First-principles data

PBEsol predicts that hexagonal TiS (P63/mmc) (remark: doubtful: it includes the strain energy of another functional's geometry) has an energy relative to the R-3m structure of -100.4 meV/atom.